Simulation summary

formula  symmetry  method  result
Ag₃Cl₈Os  C222  r²SCAN+rVV10  shortest Os–Cl bond length 2.32 Å; shortest Ag–Cl bond length 2.47 Å
CeLi₂O₄V  I-4m2  r²SCAN+U  shortest V–O bond length 2.10 Å; shortest Li–O bond length 2.21 Å; shortest Ce–O bond length 2.23 Å
Br₃CoCs  C2/m  r²SCAN+U+rVV10  shortest Co–Br bond length 2.37 Å; shortest Cs–Br bond length 3.68 Å
B₄Rh₃Ru₂Sr₂  Fmmm  DFT-r2SCAN  shortest Ru–B bond length 2.10 Å; shortest Rh–B bond length 2.18 Å; shortest Sr–B bond length 3.08 Å
KO₄PPb  Pnma  DFT-r2SCAN  shortest P–O bond length 1.54 Å; shortest Pb–O bond length 2.45 Å; shortest K–O bond length 2.65 Å
CaSe₃Si  P2₁/c  r²SCAN+rVV10  shortest Si–Se bond length 2.22 Å; shortest Ca–Se bond length 2.87 Å
Co₂P₄Zr₉  P4/mbm  DFT-r2SCAN  shortest Co–P bond length 2.36 Å; shortest Zr–Co bond length 2.61 Å; shortest Zr–P bond length 2.73 Å
CrCmOTe₂  C2/m  DFT-r2SCAN  shortest Cr–O bond length 2.06 Å; Cm–O nearest-neighbor distance 2.35 Å; shortest Cr–Te bond length 2.69 Å
NiRhSi₂Zr  I-4m2  DFT-r2SCAN  Si–Si nearest-neighbor distance 2.31 Å; shortest Ni–Si bond length 2.33 Å; shortest Rh–Si bond length 2.33 Å; shortest Zr–Si bond length 2.92 Å
Ba₃InPt₃  C2/m  DFT-r2SCAN  Pt–Pt nearest-neighbor distance 2.75 Å; shortest Pt–In bond length 2.77 Å; shortest Ba–Pt bond length 3.21 Å
bismuth  Pnma  r²SCAN+rVV10  Bi–Bi nearest-neighbor distance 3.06 Å
Ag₂AlY₆  Immm  DFT-r2SCAN  Ag–Ag nearest-neighbor distance 2.70 Å; shortest Y–Ag bond length 2.91 Å; shortest Y–Al bond length 3.13 Å